Sr2NiPdIn4 (space group Amm2) was studied in r2SCAN, where its absorption of a small sphere in water (400 to 700 nm) equals 18 μm²/μm³ and its absorption of a small sphere in water (700 to 1350 nm) equals 6.6 μm²/μm³. SrPd3Bi3 (space group P63/m) was studied in r²SCAN+rVV10, where its absorption of a small sphere in water (400 to 700 nm) equals 21 μm²/μm³ and its absorption of a small sphere in water (700 to 1350 nm) equals 6.7 μm²/μm³. Bi₂Pd₃Sb (space group Cmcm) was studied in r2SCAN, where its absorption of a small sphere in water (400 to 700 nm) equals 20 μm²/μm³ and its absorption of a small sphere in water (700 to 1350 nm) equals 2.7 μm²/μm³. FeB₂ (space group P6₃/mmc) was studied in r2SCAN, where its absorption of a small sphere in water (400 to 700 nm) equals 9.9 μm²/μm³ and its absorption of a small sphere in water (700 to 1350 nm) equals 4.9 μm²/μm³.